Calculated properties

PFO(a) → PO(a) + F(a) on the Co(0001) facet was studied in rev-vdW-DF2, where its P-F distance in the transition state (breaking bond) equals 2.35 Å, its magnitude of the transition state's imaginary frequency (rigid slab) equals 173 cm-1, its net Bader charge on the adsorbate in the transition state equals -0.68 e and its zero-point correction to the forward barrier equals -0.04 eV.